Computed values

Q: What does GGA-PBEsol give for Co2Ag2CuRu [C2/m] (remark: doubtful: the cell and its end members may not have kept one structure)?
A: The enthalpy of mixing ΔH_mix from the P2/m end members CoAgCu and CoAgRu is 23.48 meV atom⁻¹.

Task: estimate the MACE-MPA-0 (machine-learned potential) result for Co4Ag4Cu3Ru [Cm] (remark: doubtful: the cell and its end members may not have kept one structure).
Answer: enthalpy of mixing ΔH_mix from the P2/m end members CoAgCu and CoAgRu 12.74 meV atom⁻¹